DFT results

Ba2MgAg3Zn4 (space group P-4m2, tetragonal), neutral Ag-on-Zn antisite (Ag_Zn) (site 2 of 3), 30-atom cell, from the pure elements; HSE (remark: doubtful: it includes the strain energy of another functional's geometry); formation energy: -0.04 eV
Sc2GaAl2N5 (space group R-3m, rhombohedral), neutral Al-on-Ga antisite (Al_Ga), 40-atom cell, from the pure elements; r2SCAN+D3(BJ); formation energy: -2.42 eV
CaPtPdIn (space group F-43m, cubic), Hf substitutional on Ca (Hf_Ca), 1 in 8; r²SCAN; length of lattice vector a: 6.711 angstrom; ⟨d_NN⟩ (dopant site, 8-fold coordination): 2.735 angstrom; volume change per atom: -0.179 %
ordered HfS1.5Te0.5 (space group Pm, monoclinic); rVV10; compression modulus: 32 GPa